DFT-r2SCAN predicts that CuGeIn2O6 [C2/c] has a mass per unit volume of 6.20 g/cc, a decomposition energy (negative if stable) of 14 meV atom⁻¹ and an E_coh of 4.58 eV atom⁻¹.
r2SCAN+rVV10 gives Ag2CuO4Sb [P-1] a mass per unit volume of 6.82 g/cc, a decomposition energy (negative if stable) of 193 meV atom⁻¹, an E_coh of 3.84 eV atom⁻¹ and a density of states at the Fermi level of 0.33 per eV per atom.